Relaxed structures from a DFT study of Zn on Si's site near the interface of amorphous SiO2 on amorphous InGaZnO4 (model 2)

They can include metastable forms and reference structures, such as a clean host or a free molecule. Learned potentials proposed many of the starting structures, and made any amorphous part.

A periodic cell (Ga40In40O300Si69Zn41, charge +2), relaxed in HSE06:
490
Lattice="11 11 0 -11 11 0 0 0 26.7144" pbc="T T T"
In -2.879 5.452 0.001
O -7.503 9.037 0.04
O -4.091 12.295 0.061
In -2.588 16.594 0.112
O 6.754 12.253 0.191
Zn 8.793 12.042 0.25
Zn -2.102 12.09 0.268
Zn -0.442 3.36 0.528
O 0.395 7.634 0.501
O -3.775 14.805 0.516
Zn -0.282 14.389 0.64
Zn 5.495 10.876 0.662
Zn -5.354 11.039 0.661
O 7.044 14.771 0.65
O -4.209 6.882 0.751
O -4.353 9.417 0.831
O -4.125 17.811 0.828
O 1.692 8.055 0.851
O -1.526 10.323 0.998
O 9.677 10.51 0.973
Ga 2.517 10.615 0.965
O 6.637 9.339 1.068
Ga -8.551 10.511 1.052
Zn 2.644 18.559 1.163
O -1.32 18.794 1.215
Zn 2.236 2.632 1.639
O -1.667 2.355 1.7
O 4.154 6.241 1.74
O -6.86 11.014 1.729
O -1.557 13.312 1.74
O 3.983 17.273 1.673
Zn 0.036 6.102 1.837
O 1.555 9.117 1.767
O 1.404 20.157 1.765
O 0.793 4.139 1.881
O -1.857 5.68 1.925
O 4.084 11.034 1.941
O 1.438 11.796 1.919
Zn 2.273 13.462 1.964
O -9.441 11.895 2.055
O 0.961 14.99 2.055
O -1.905 16.261 2.105
In 8.473 9.233 2.273
Zn -0.288 17.578 2.287
Zn -0.521 0.759 2.415
In -2.951 9.535 2.44
Zn -0.481 11.777 2.521
In -5.264 6.685 2.578
In -3.087 14.418 2.636
In -3.142 3.394 2.727
In 5.857 6.729 2.713
O 3.353 3.428 2.924
O 1.512 17.829 2.875
O 3.495 14.336 3.048
O 1.358 6.725 3.089
In 2.882 16.282 3.18
In 2.938 5.408 3.259
O -3.554 7.758 3.406
Ga -6.449 10.3 3.417
O -4.451 13.109 3.446
O 7.577 7.655 3.521
Ga 4.532 10.264 3.546
O 8.911 10.826 3.531
O 6.571 13.044 3.537
O -4.135 5.163 3.598
O -2.082 10.997 3.554
Ga 1.648 19.582 3.602
Ga -2.374 6.112 3.725
Ga 1.668 8.444 3.721
O -7.448 8.78 3.671
O -4.625 10.291 3.708
O -4.183 16.089 3.696
In 0.199 3.652 3.849
O 3.536 8.736 3.828
O 6.327 10.178 3.879
Zn -6.295 13.49 3.935
In 0.13 14.662 3.923
Ga -2.432 16.943 3.866
Zn 4.767 13.382 4.126
O 0.169 1.669 4.169
Zn -9.106 11.802 4.165
O 0.229 12.654 4.225
O -1.755 4.136 4.27
O 4.505 6.315 4.437
O -7.153 11.666 4.431
O -1.822 15.028 4.422
O 4.486 17.288 4.386
O -0.84 17.671 4.389
Ga 7.339 11.655 4.499
O 0.939 9.952 4.585
O 3.85 11.608 4.632
Ga -3.734 11.811 4.562
Zn 1.903 11.797 4.591
O 0.936 21.019 4.571
O -1.095 6.925 4.686
O 1.577 4.665 5.104
Zn 10.081 11.085 5.138
O 1.581 15.712 5.108
Zn -4.099 8.665 5.202
Zn 6.939 8.697 5.191
Zn -0.965 11.093 5.196
Ga 5.789 16.178 5.304
Ga -7.26 7.754 5.434
Ga -5.236 16.149 5.369
Ga 3.759 7.746 5.545
O -6.463 14.709 5.521
O 1.809 18.807 5.497
O 1.822 7.755 5.614
O 8.67 12.384 5.633
O 4.59 14.725 5.618
O -2.371 12.39 5.717
O -5.955 9.057 5.927
O -4.364 6.748 6.141
O 6.666 6.731 6.147
O 5.095 8.995 6.064
O -2.661 9.621 6.094
O 8.4 9.6 6.101
Ga 2.781 3.643 6.167
In 0.213 6.38 6.167
O -4.839 11.981 6.246
Ga 2.802 14.707 6.177
In 0.269 17.382 6.153
O -3.899 4.239 6.346
O 6.242 11.968 6.301
O -8.577 12.813 6.301
O 2.312 12.919 6.3
In -1.922 3.276 6.367
O -3.959 15.223 6.449
Ga 1.121 20.503 6.435
Ga 1.125 9.481 6.474
In -6.753 11.16 6.499
In -1.964 14.284 6.472
In 4.44 10.997 6.604
O -10.962 10.998 6.881
O 0.067 11.019 6.871
O 3.944 17.726 7.012
O -1.435 5.267 7.139
O 4.005 6.654 7.062
O -1.445 16.344 7.078
O -8.281 9.897 7.248
O -0.06 3.039 7.338
Ga -3.234 5.804 7.303
O 2.73 9.887 7.271
Zn 7.953 11.444 7.332
Zn -4.813 13.696 7.343
Zn 6.222 13.733 7.288
Ga -3.241 16.816 7.341
Ga 0.924 1.5 7.412
Zn -3.125 11.41 7.356
O -0.094 19.351 7.435
Zn -5.464 7.762 7.501
O -0.108 8.372 7.471
Ga 0.886 12.544 7.459
O -0.134 14.058 7.475
Zn 5.593 7.702 7.577
Ga -1.936 8.85 7.574
Ga -1.916 19.863 7.603
O 2.831 4.139 7.915
O 2.826 15.173 7.936
O 8.102 13.327 8.128
O 1.054 6.107 8.19
O -2.955 13.288 8.178
O 1.065 17.124 8.187
O -2.755 7.392 8.309
O -2.777 18.425 8.349
Ga 2.956 5.977 8.39
Ga 2.974 17.021 8.383
Zn -0.035 4.509 8.639
O 4.42 11.629 8.624
O -6.574 11.652 8.584
Zn 0.037 15.533 8.741
O -2.613 10.117 8.789
O 8.403 10.144 8.795
Zn -7.672 13.534 8.909
Zn 3.349 13.54 8.887
O -3.813 5.276 9.039
O -5.563 8.781 9.043
O -5.593 14.094 9.044
O 5.421 14.092 9
O 5.421 8.771 9.085
O -9.345 12.467 9.098
O 1.675 12.471 9.109
O -3.818 16.295 9.075
In -7.437 9.74 9.17
In 3.532 9.722 9.212
Ga 0.663 18.853 9.245
Ga 0.652 7.84 9.254
O 2.572 18.773 9.541
O 2.56 7.755 9.551
Ga -2.385 2.717 9.833
O 4.167 5.785 9.825
Ga -2.298 6.198 9.812
O 4.197 16.818 9.803
Ga -2.296 17.211 9.836
Ga -2.383 13.711 9.857
Ga -5.345 15.686 9.939
Ga 5.66 15.681 9.91
O -1.507 4.405 10.144
O 0.498 9.594 10.062
Zn -1.186 10.569 10.066
Zn 9.823 10.591 10.078
O 0.496 20.595 10.062
O -1.028 1.526 10.185
O -0.698 7.105 10.24
O -1.029 12.51 10.176
O -1.517 15.41 10.16
O -0.684 18.102 10.23
In -3.996 8.966 10.341
In 7.022 8.983 10.332
In -5.718 12.371 10.435
In 5.301 12.383 10.425
Ga 0.696 12.988 10.549
Ga 0.701 1.993 10.555
O 1.038 14.811 10.846
O 1.048 3.8 10.886
O -7.304 13.645 10.879
O 3.722 13.675 10.856
O -7.519 10.572 11.06
O 3.459 10.576 11.085
O -3.635 13.166 11.123
O 7.36 13.161 11.105
O -3.143 7.138 11.174
Ga 3.686 7.083 11.159
Ga 3.7 18.09 11.155
O -3.133 18.155 11.192
O -4.91 10.662 11.297
O 6.086 10.662 11.295
O -2.302 9.739 11.543
O 8.705 9.749 11.544
Ga 2.739 3.907 11.705
Ga 2.734 14.912 11.682
O 5.938 15.765 11.732
In -9.431 10.118 11.76
In 1.548 10.109 11.773
O -5.069 15.775 11.759
Zn -0.424 4.669 11.933
O -5.699 7.893 11.876
O 5.283 7.882 11.884
Zn -0.425 15.678 11.94
O 0.93 1.107 12.134
O 0.912 12.104 12.125
O 3.004 16.677 12.244
O 2.996 5.679 12.256
In -1.366 7.947 12.26
O 2.684 8.258 12.289
In -1.354 18.965 12.266
O 2.702 19.263 12.285
In -3.39 11.405 12.462
In 7.592 11.399 12.474
Zn -4.076 14.409 12.685
Zn 6.912 14.399 12.676
O -0.238 6.312 12.837
In -4.322 6.424 12.779
In 4.362 9.64 12.766
In -6.623 9.651 12.769
O -0.225 17.328 12.831
In -4.323 17.445 12.789
Zn 1.439 7.056 13.205
Zn 1.454 18.068 13.208
O 0.284 9.056 13.314
O 0.31 20.063 13.313
O 2.567 14.431 13.447
O 2.604 3.44 13.476
O -4.792 12.841 13.487
O 6.172 12.843 13.493
O -0.667 3.436 13.62
O -2.923 4.718 13.551
O -0.68 14.449 13.603
O -2.933 15.736 13.576
O -2.851 7.574 13.842
O -8.555 10.476 13.809
O 2.416 10.47 13.816
O -2.85 18.605 13.837
In 0.969 2.12 13.924
O -2.059 11.664 13.896
O 8.95 11.65 13.883
In 0.934 13.109 13.905
O 5.607 10.476 14.145
O -5.391 10.485 14.167
In 3.472 5.116 14.28
In 3.448 16.081 14.281
O -5.734 6.213 14.408
O 5.271 6.268 14.421
Si 1.11 9.848 14.503
Si 1.139 20.855 14.5
Si -1.839 4.06 14.585
Si -1.829 15.084 14.592
Si -5.374 11.994 14.747
Si 5.604 11.976 14.748
O -10.832 11.069 15.009
O 0.141 11.058 15.016
O 2.171 6.52 15.095
O 2.174 17.51 15.103
Si -1.496 10.942 15.187
Si 9.529 10.948 15.176
O 4.142 12.49 15.225
O -6.827 12.558 15.185
O -2.713 2.987 15.432
Si -2.841 8.069 15.383
O -2.015 9.441 15.393
O 9.03 9.442 15.4
Si -2.849 19.103 15.375
O -2.666 14.011 15.473
O -6.969 8.232 15.622
O 4.007 8.269 15.635
Si -5.711 7.217 15.714
Si 5.291 7.286 15.716
O 1.637 13.443 15.738
O -1.114 16.009 15.733
O 1.685 2.477 15.76
O -1.156 4.96 15.765
O -4.406 8.12 15.819
O 6.583 8.212 15.791
O 1.408 8.912 15.775
O 1.443 19.916 15.77
O -4.41 12.15 16.05
O 6.585 12.113 16.04
O 3.939 4.016 16.138
Si 2.509 7.782 16.072
Si -7.778 13.445 16.115
Si 3.162 13.376 16.131
O 3.896 14.935 16.127
Si 2.531 18.773 16.078
O -2.173 7.16 16.517
O -1.839 11.746 16.536
O 9.177 11.761 16.517
Si -3.022 12.837 16.518
Si 7.965 12.822 16.495
O -2.24 18.156 16.507
O -5.946 6.189 16.944
O 5.097 6.27 16.961
Si -1.611 5.772 17.089
Si -1.564 16.817 17.062
Si 4.695 4.78 17.417
Si 4.62 15.711 17.414
O 2.536 7.525 17.65
O -7.699 12.997 17.65
O 3.155 12.906 17.666
O 2.579 18.538 17.658
O -5.011 14.977 17.848
O 5.893 14.901 17.897
O -2.742 5.005 17.957
O -3.061 13.388 18.033
O 7.921 13.38 18.004
O -2.613 15.999 17.977
O -0.418 6.115 18.124
O -0.363 17.248 18.057
O -10.112 11.783 18.267
O 0.745 11.683 18.356
Si -3.624 3.79 18.541
Si -3.554 14.828 18.539
O 3.675 4.839 18.641
O 3.525 15.769 18.571
Si 1.973 12.718 18.743
Si -8.865 12.758 18.728
O -1.106 9.661 19.136
O -1.054 20.817 19.058
O 1.49 3.146 19.247
Si 2.56 7.898 19.219
O 1.278 14.111 19.176
Si 2.642 18.848 19.243
Si -0.047 0.066 19.386
O 2.921 9.439 19.51
Si -0.183 10.972 19.487
O -7.886 9.352 19.572
Si -0.133 17.551 19.637
Si -0.147 6.472 19.683
O 1.134 7.442 19.805
O 1.194 18.443 19.816
O -8.017 12.017 19.89
O 3.674 7.049 20.01
O 2.816 12.07 19.971
O 3.695 17.905 20.011
Si 3.806 5.456 20.136
O -3.626 14.876 20.149
Si 3.674 16.303 20.099
O -0.926 1.186 20.178
O -3.668 3.783 20.153
O -1.197 12.026 20.207
O -1.289 18.481 20.302
O -1.344 7.338 20.364
Si -1.775 8.892 20.438
O -0.021 16.106 20.386
Si -1.664 20.05 20.39
O 0.105 5.065 20.466
O -9.998 10.465 20.47
Si -8.406 10.578 20.497
Si 2.476 10.605 20.547
Si 1.287 3.963 20.621
O 0.877 10.51 20.642
Si 1.088 14.932 20.557
O -3.391 8.939 20.691
O 7.734 9.146 20.657
O 5.06 15.861 20.697
O -5.771 16.193 20.775
O 2.635 4.783 21.013
O 2.469 15.677 20.953
Si 6.36 15.241 21.363
Si -4.537 15.381 21.384
O 9.831 10.022 21.646
Si -1.766 11.487 21.631
Si 9.473 11.646 21.587
O 7.858 11.658 21.592
O -1.335 9.882 21.695
O 5.665 10.204 21.744
O -3.384 11.404 21.699
O 0.772 13.822 21.689
O 1.066 2.865 21.779
Si -3.926 9.87 21.932
Si 7.262 10.158 21.855
O -5.524 9.771 21.965
O 3.112 10.505 22.012
O -7.927 10.596 22.019
O -3.984 5.4 22.247
O -5.135 14.11 22.188
O 5.877 14.006 22.289
O -3.777 16.388 22.359
O -0.945 1.526 22.799
Si 4.509 10.545 22.793
O -1.175 12.436 22.794
Si -6.607 10.503 22.911
Si 0.44 2.287 23.133
Si 0.242 13.18 23.057
O -2.364 7.188 23.321
O -2.397 18.451 23.325
O -3.457 9.495 23.45
O 7.712 9.818 23.389
O -5.936 11.894 23.396
O -1.846 4.653 23.497
Si -3.061 5.731 23.514
O -1.473 16.064 23.451
O 4.843 11.932 23.552
Si -5.634 13.46 23.554
Si -2.845 16.916 23.559
Si 5.265 13.488 23.669
O 4.441 9.362 23.881
O 1.146 12.112 23.903
O -9.667 12.247 24.006
O 0.283 6.137 24.109
O -7.049 14.088 24.101
O 0.252 14.359 24.147
O 0.353 3.521 24.166
Si -2.349 8.558 24.155
Si 8.644 8.783 24.241
O -7.052 9.729 24.24
O 3.902 14.254 24.164
O 0.911 16.874 24.269
Si -0.551 4.827 24.43
O -0.933 9.254 24.41
Si -0.296 15.819 24.489
Zn 1.982 6.204 24.648
O -4.516 13.787 24.703
O 6.369 13.741 24.843
O 3.194 18.217 24.785
O -0.918 20.212 24.785
O -3.804 5.66 24.922
O -3.5 16.731 25.002
O 2.931 7.663 25.311
Si -7.01 8.534 25.305
Si 4.019 8.84 25.316
O -5.438 8.16 25.431
Si 2.014 17.274 25.378
Si 1.033 12.22 25.525
Si 1.117 1.233 25.614
O 7.8 8.498 25.617
Si -7.502 14.353 25.622
O -2.828 8.243 25.729
Si 3.339 14.393 25.672
O 3.054 4.902 25.75
O 5.251 7.923 25.944
O 2.682 15.848 25.911
O -0.996 4.793 26.03
O -0.314 1.745 26.146
O 1.31 10.711 26.125
O -0.384 12.704 26.14
O 2.218 13.247 26.091
O -0.78 15.79 26.058
O 2.295 2.355 26.208
O -9.536 10.766 26.193
In -0.354 9.411 26.297
Si -4.63 13.783 26.323
O 3.848 10.056 26.36
Si -4.261 8.17 26.492
Si 6.183 13.723 26.458
O 1.263 18.109 26.543
Zn 3.946 6.403 26.637
O -6.244 13.974 26.611
Si 6.685 8.155 26.672
O 4.576 14.001 26.691
In -0.11 20.021 26.679

A periodic cell (Ga40In40O300Si69Zn41, charge +1, net moment 1 μB), relaxed in HSE06:
490
Lattice="11 11 0 -11 11 0 0 0 26.7144" pbc="T T T"
In -2.809 5.431 -0.001
In -0.062 20.015 -0.002
O -7.465 9.067 0.056
O -4.033 12.288 0.051
O 6.832 12.26 0.123
In -2.646 16.624 0.066
Zn 8.882 12.05 0.206
Zn -2.067 12.19 0.232
O -3.756 14.797 0.506
Zn -0.384 3.382 0.624
O -0.358 7.719 0.61
Zn -0.319 14.506 0.638
O 7.093 14.753 0.582
Zn 5.582 10.92 0.69
Zn -5.264 11.049 0.739
O 6.793 6.802 0.775
O -4.13 6.875 0.757
O -4.271 9.403 0.872
O 6.666 9.333 1.043
O -1.408 10.504 0.976
O 9.7 10.495 0.965
Zn 2.75 7.543 1.103
Ga -8.507 10.519 1.062
Ga 2.607 10.699 1.088
Zn 2.688 18.578 1.177
O -1.258 18.8 1.266
O -1.607 2.293 1.72
Zn 2.248 2.616 1.68
O 4.063 6.358 1.737
O -1.034 7.833 1.718
O 1.813 9.151 1.68
O 4.023 17.295 1.688
O -6.809 11 1.757
O -1.522 13.373 1.75
Zn 2.297 13.608 1.794
O 1.463 20.156 1.79
O -1.999 5.312 2.025
O 4.208 11.184 2.007
O 0.95 15.086 2.033
O 0.791 4.107 2.086
O -9.413 11.868 2.099
O 1.536 11.9 2.06
O -1.925 16.275 2.064
In 8.484 9.215 2.243
Zn -0.254 17.539 2.284
Zn -0.5 0.714 2.428
Zn -0.128 6.001 2.44
In -2.752 9.433 2.369
Zn -0.461 11.804 2.474
In -5.22 6.671 2.58
In 5.815 6.725 2.648
In -3.101 14.425 2.615
In -3.102 3.379 2.653
O 1.569 6.838 2.782
O -7.578 14.377 2.935
O 1.537 17.827 2.896
O 3.503 14.37 3.001
In 2.964 5.335 3.239
In 2.913 16.307 3.211
O -3.472 7.683 3.432
Ga -6.409 10.27 3.432
O -4.418 13.055 3.423
O 7.55 7.637 3.492
Ga 1.75 8.6 3.534
O 8.943 10.793 3.526
O -2.055 10.942 3.541
O 6.606 13.046 3.514
Ga 4.603 10.307 3.556
Ga 1.668 19.571 3.613
O -4.207 5.107 3.655
O -7.433 8.771 3.711
O -4.585 10.212 3.713
O -4.207 16.082 3.653
Ga -2.479 5.982 3.777
O 3.619 8.765 3.801
Ga -2.448 16.96 3.814
O 6.383 10.179 3.898
In 0.115 14.675 3.881
In 0.157 3.541 4.005
Zn -6.247 13.437 3.951
Zn 4.781 13.387 4.049
O 0.181 1.566 4.24
Zn -9.077 11.746 4.171
O 0.19 12.681 4.236
O -1.823 3.994 4.366
O 4.498 6.282 4.447
O -0.837 6.551 4.36
Zn 1.927 11.847 4.388
O -1.837 15.037 4.399
O 4.488 17.297 4.407
O -0.843 17.645 4.379
O 0.971 9.992 4.528
O -7.126 11.63 4.453
Ga -3.686 11.741 4.511
Ga 7.389 11.657 4.458
O 3.867 11.63 4.629
O 0.943 20.977 4.599
O 1.614 4.665 5.094
O 1.57 15.696 5.106
Zn -4.102 8.675 5.164
Zn 6.947 8.677 5.177
Zn 10.073 11.007 5.167
Zn -0.91 11.131 5.158
Ga -5.216 16.143 5.337
Ga 5.754 16.159 5.336
Ga -7.251 7.746 5.458
Ga 3.75 7.743 5.498
O 1.807 7.76 5.483
O -6.415 14.673 5.54
O 1.825 18.778 5.528
O 4.568 14.698 5.589
O 8.663 12.315 5.67
O -2.364 12.358 5.697
O -5.938 9.041 5.954
O 5.094 8.993 6.049
In 0.275 6.361 6.132
O -4.333 6.739 6.128
O 8.43 9.547 6.09
O -2.633 9.559 6.066
In 0.28 17.36 6.132
Ga 2.825 3.636 6.161
O 6.665 6.719 6.152
O -4.817 11.953 6.236
Ga 2.787 14.666 6.157
O 6.22 11.961 6.336
O -8.57 12.817 6.302
O 2.303 12.885 6.266
In -1.987 3.235 6.394
O -3.946 4.232 6.412
Ga 1.138 9.47 6.396
In -1.962 14.262 6.429
O -3.936 15.218 6.426
In -6.721 11.126 6.505
Ga 1.135 20.479 6.456
In 4.404 11.005 6.585
O -10.949 10.97 6.914
O 0.06 10.975 6.861
O 3.983 17.701 7.03
O -1.437 5.305 7.075
O 3.962 6.687 7.051
O -1.427 16.324 7.091
O 2.724 9.848 7.248
O -0.079 3.039 7.295
Ga -3.244 5.795 7.322
O -8.262 9.876 7.254
Zn -3.115 11.399 7.33
Zn 7.906 11.403 7.331
Zn -4.814 13.689 7.302
Zn 6.181 13.699 7.307
Ga -3.234 16.8 7.334
Ga 0.919 1.5 7.387
O -0.1 8.33 7.406
Ga 0.886 12.511 7.419
O -0.146 14.022 7.447
O -0.083 19.326 7.449
Zn 5.573 7.706 7.548
Zn -5.428 7.756 7.498
Ga -1.923 8.837 7.566
Ga -1.903 19.835 7.603
O 2.844 4.138 7.908
O 2.84 15.143 7.916
O 8.086 13.305 8.146
O 1.056 6.094 8.171
O -2.954 13.279 8.159
O 1.079 17.103 8.186
O -2.757 7.392 8.326
Ga 2.96 5.972 8.386
Ga 2.985 16.982 8.374
O -2.765 18.402 8.351
Zn -0.063 4.513 8.586
O -6.571 11.636 8.586
O 4.39 11.618 8.622
Zn -0.019 15.534 8.667
O -2.602 10.114 8.768
O 8.396 10.119 8.789
Zn -7.669 13.522 8.892
Zn 3.33 13.517 8.883
O -5.552 8.765 9.049
O -5.588 14.083 9.017
O 5.419 14.072 9.032
O -3.809 5.273 9.065
O 5.417 8.747 9.083
O -9.355 12.485 9.079
O 1.65 12.46 9.088
O -3.814 16.276 9.068
Ga 0.654 7.833 9.222
In -7.428 9.721 9.172
In 3.528 9.699 9.189
Ga 0.671 18.826 9.244
O 2.555 7.737 9.547
O 2.58 18.76 9.549
Ga -2.386 2.711 9.837
O 4.17 5.775 9.821
Ga -2.29 6.199 9.82
Ga -2.392 13.706 9.837
O 4.188 16.788 9.812
Ga -2.297 17.198 9.833
Ga -5.345 15.67 9.925
Ga 5.661 15.668 9.924
O 0.502 9.589 10.026
Zn -1.179 10.572 10.044
O -1.492 4.401 10.12
Zn 9.831 10.581 10.053
O -1.517 15.4 10.149
O 0.496 20.576 10.058
O -1.031 1.517 10.183
O -0.689 7.108 10.229
O -1.041 12.508 10.185
O -0.679 18.085 10.236
In -3.98 8.965 10.328
In 7.028 8.978 10.313
In -5.705 12.368 10.415
In 5.274 12.359 10.431
Ga 0.698 1.991 10.544
Ga 0.688 12.991 10.533
O 1.054 3.788 10.902
O -7.29 13.641 10.862
O 3.691 13.644 10.858
O 1.037 14.8 10.871
O -7.521 10.564 11.055
O 3.467 10.555 11.07
O -3.641 13.163 11.117
O 7.366 13.166 11.113
Ga 3.693 18.085 11.147
O -3.133 7.138 11.181
Ga 3.686 7.07 11.155
O -3.138 18.15 11.184
O -4.908 10.655 11.293
O 6.094 10.653 11.29
O -2.297 9.743 11.526
O 8.712 9.745 11.532
Ga 2.75 3.891 11.699
In 1.548 10.105 11.745
Ga 2.735 14.906 11.682
O -5.067 15.763 11.748
O 5.93 15.762 11.749
In -9.433 10.109 11.751
Zn -0.413 4.666 11.923
O -5.704 7.883 11.872
O 5.274 7.869 11.893
Zn -0.422 15.681 11.928
O 0.926 1.096 12.12
O 0.913 12.098 12.11
O 2.994 16.678 12.239
O 2.995 5.665 12.255
In -1.362 7.954 12.256
O 2.674 8.248 12.275
In -1.358 18.959 12.256
O 2.701 19.26 12.289
In 7.61 11.407 12.445
In -3.392 11.406 12.454
Zn -4.081 14.403 12.688
Zn 6.914 14.396 12.683
O -0.244 6.311 12.829
In -4.321 6.428 12.779
In -6.623 9.646 12.758
In 4.354 9.628 12.765
O -0.234 17.323 12.838
In -4.326 17.434 12.779
Zn 1.445 7.031 13.181
Zn 1.444 18.071 13.203
O 0.275 9.07 13.285
O 0.306 20.059 13.308
O 2.623 3.412 13.468
O -4.81 12.84 13.493
O 6.176 12.83 13.478
O 2.589 14.433 13.452
O -0.663 3.438 13.615
O -2.922 4.72 13.557
O -0.678 14.457 13.61
O -2.936 15.732 13.578
O -2.849 7.583 13.839
O -8.563 10.482 13.802
O 2.417 10.467 13.796
O -2.856 18.593 13.828
In 0.969 2.109 13.905
O -2.066 11.651 13.894
O 8.947 11.654 13.875
In 0.94 13.116 13.882
O -5.408 10.484 14.166
O 5.573 10.474 14.158
In 3.472 5.088 14.28
In 3.454 16.103 14.267
O -5.73 6.234 14.409
O 5.273 6.234 14.416
Si 1.107 9.848 14.478
Si 1.134 20.857 14.491
Si -1.831 4.061 14.585
Si -1.83 15.086 14.597
Si 5.596 11.979 14.738
Si -5.386 11.989 14.754
O -10.841 11.066 15
O 0.146 11.058 15.006
O 2.162 6.497 15.074
O 2.172 17.521 15.095
Si -1.489 10.939 15.184
Si 9.521 10.942 15.165
O -6.832 12.545 15.233
O 4.145 12.534 15.208
O -2.701 2.984 15.432
Si -2.84 8.074 15.381
O -1.993 9.434 15.4
O 9.016 9.438 15.379
Si -2.858 19.095 15.364
O -2.673 14.002 15.462
O -6.973 8.246 15.621
O 4.001 8.243 15.603
O 1.662 2.462 15.747
Si -5.707 7.241 15.713
Si 5.285 7.261 15.704
O 1.403 8.895 15.739
O 1.629 13.467 15.717
O -1.147 4.962 15.764
O -4.406 8.152 15.808
O 6.572 8.194 15.777
O -1.133 16.004 15.758
O 1.438 19.924 15.765
Si 2.501 7.764 16.041
O -4.405 12.133 16.046
O 6.58 12.115 16.029
Si -7.811 13.428 16.141
Si 3.158 13.42 16.104
O 3.882 14.984 16.124
Si 2.527 18.784 16.07
O 3.899 4.002 16.156
O -2.197 7.147 16.514
O -1.833 11.747 16.529
O 9.168 11.745 16.509
Si -3.023 12.832 16.51
Si 7.964 12.814 16.486
O -2.243 18.163 16.505
O -5.925 6.218 16.948
O 5.09 6.252 16.954
Si -1.606 5.773 17.09
Si -1.597 16.818 17.082
Si 4.668 4.771 17.425
Si 4.645 15.735 17.407
O 2.53 7.511 17.617
O 3.153 12.969 17.639
O 2.568 18.543 17.648
O -7.778 12.99 17.68
O -5.049 14.941 17.842
O 5.922 14.899 17.829
O -2.718 4.989 17.965
O -3.066 13.387 18.023
O 7.927 13.364 17.999
O -2.675 16.007 17.968
O -0.419 6.141 18.122
O -0.423 17.251 18.107
O 0.712 11.787 18.313
O 0.797 0.827 18.357
Si -3.619 3.777 18.523
Si -3.591 14.814 18.535
O 3.654 4.854 18.649
O 3.612 15.796 18.616
Si 1.96 12.794 18.706
Si -8.933 12.789 18.782
O -1.149 9.753 19.111
Si 2.554 7.93 19.176
O 1.306 14.197 19.17
Si 2.615 18.894 19.226
O -1.123 20.847 19.171
O 1.449 3.193 19.282
O 2.942 9.476 19.412
Si -0.196 11.046 19.445
O -7.949 9.414 19.535
Si 10.881 11.101 19.49
Si -0.15 6.532 19.676
Si -0.151 17.585 19.675
O 1.118 7.519 19.765
O 1.169 18.496 19.798
O -8.079 12.056 19.949
O 2.809 12.116 19.907
O 3.647 7.081 19.992
O 3.683 17.98 20.004
O -3.705 3.763 20.129
Si 3.794 5.491 20.138
O -3.67 14.848 20.141
Si 3.74 16.382 20.128
O -1.159 12.108 20.221
O -1.009 1.201 20.296
O -1.349 7.413 20.335
Si -1.768 8.971 20.432
O 0.027 16.154 20.434
O -1.293 18.503 20.379
O 0.113 5.145 20.488
O -10.042 10.493 20.542
O 0.888 10.523 20.542
Si -8.448 10.598 20.527
Si 2.484 10.639 20.45
Si -1.691 20.065 20.515
Si 1.15 14.991 20.571
Si 1.27 4.016 20.662
O 5.242 5.267 20.736
O -3.375 9.032 20.716
O 7.715 9.133 20.823
O 5.145 16.05 20.767
O 2.643 4.804 21.028
O 2.538 15.725 20.966
Si 6.399 15.276 21.376
Si -4.547 15.437 21.369
O -1.289 9.946 21.687
O -3.321 11.495 21.737
Si -1.703 11.555 21.651
Si 9.425 11.664 21.725
O 0.858 13.865 21.692
O 1.017 2.916 21.81
O 9.816 10.045 21.765
O 7.804 11.628 21.778
O 3.112 10.56 21.903
O -5.48 9.881 21.991
Si -3.883 9.967 21.967
O 5.639 10.041 21.992
Si 7.236 10.112 22.049
O -7.927 10.542 22.033
O 5.819 14.037 22.243
O -5.191 14.238 22.234
O -3.788 5.33 22.255
O -3.707 16.449 22.266
O -1.074 12.478 22.814
O -0.966 1.589 22.895
Si 4.383 10.519 22.862
Si -6.599 10.578 22.919
Si 0.33 13.248 23.072
Si 0.446 2.338 23.197
O -2.308 7.295 23.3
O -6.028 12.021 23.343
O -2.335 18.459 23.335
O -1.419 16.08 23.393
O -1.582 4.838 23.514
Si -2.891 5.788 23.507
O -3.405 9.586 23.477
O 4.784 11.938 23.538
Si -2.803 16.919 23.511
O 7.727 9.794 23.572
Si 5.242 13.486 23.628
Si -5.687 13.567 23.594
O 3.96 9.415 23.949
O 1.256 12.217 23.94
O -9.667 12.251 24.027
O 3.904 14.287 24.142
O 0.329 14.44 24.148
O 0.471 3.568 24.235
Si -2.296 8.642 24.18
O -7.057 14.209 24.21
Si 8.713 8.736 24.327
O -6.956 9.823 24.287
O 0.939 16.947 24.262
O 0.554 6.218 24.406
O -0.889 9.354 24.45
Si -0.348 4.924 24.546
Si -0.266 15.888 24.471
O -4.519 13.793 24.713
O 3.201 18.327 24.737
O 6.38 13.727 24.77
O -0.843 20.195 24.812
O -3.667 5.671 24.894
O -3.486 16.663 24.922
Zn 2.22 6.197 25.157
Si -6.967 8.596 25.316
Si 2.056 17.358 25.352
O -5.416 8.154 25.473
Si 3.951 8.945 25.473
Si 1.141 1.214 25.643
Si 1.104 12.364 25.557
O 5.332 8.148 25.733
O -2.807 8.289 25.717
O 7.959 8.325 25.721
Si 3.409 14.494 25.661
Si -7.503 14.352 25.762
O 2.733 7.934 25.852
O 2.787 15.962 25.875
O -0.786 15.877 26.027
O -0.917 4.785 26.099
O 2.958 4.786 26.114
O -0.332 12.822 26.135
O -0.279 1.767 26.171
O -9.542 10.735 26.219
O 1.426 10.89 26.185
O 2.249 13.415 26.17
In -0.192 9.604 26.295
O -8.655 13.238 26.283
Si -4.622 13.765 26.331
Si 6.239 13.716 26.39
Si -4.21 8.173 26.505
O 3.948 10.224 26.454
O 1.314 18.146 26.549
Si 6.657 8.159 26.621
O 4.644 14.053 26.65
O -6.216 13.858 26.673
